{"formula": "4H-CSi", "case": "interstitial nitrogen next to interstitial nitrogen, 4H polytype, charge -1, spin 1/2, about C1 symmetry, nucleus: C with 4 Si at 1.82 to 1.94 Å, 2.36 Å from the atom with the most spin", "xc": "HSE", "remark": "this charge is never the stable one", "principal ¹³C hyperfine value (smallest in size) [MHz]": 41.9, "principal ¹³C hyperfine value (middle in size) [MHz]": 42.4, "principal ¹³C hyperfine value (largest in size) [MHz]": 60.7, "core-polarization part of the isotropic ¹³C hyperfine coupling [MHz]": -5.75}
{"formula": "cubic diamond (C)", "case": "oxygen–vacancy pair, charge -2, spin 1, about Cs symmetry, nucleus: C with 4 C at 1.54 to 1.55 Å, 2.43 Å from the atom with the most spin, mean of 2 alike", "xc": "HSE", "principal ¹³C hyperfine value (smallest in size) [MHz]": 13.8, "principal ¹³C hyperfine value (middle in size) [MHz]": 13.9, "principal ¹³C hyperfine value (largest in size) [MHz]": 19.7, "core-polarization part of the isotropic ¹³C hyperfine coupling [MHz]": -1.72}